{"formula": "amorphous InGaZnO4 with a low mass density of 4.75 g cm⁻³", "case": "Zn atom (bonded to 4 O; 3.27 Å from the defect) at an O vacancy (charge +2; the missing O was bonded to 1 In and 2 Ga; nearest metals In at 2.5 Å, Ga at 2.6 Å, Ga at 2.8 Å, Zn at 3.3 Å and Zn at 3.3 Å)", "xc": "r2SCAN", "remark": "not checked against measurements; a learned potential made the glass; without the cell's charged background, about 0.2 eV higher per unit of positive charge; with the core hole its sign may differ", "initial-state Zn 1s binding-energy shift (relative to its element's mean in the defect-free film) [eV]": 0.40, "initial-state Zn 1s binding-energy shift (relative to the same atom without the defect) [eV]": 0.32}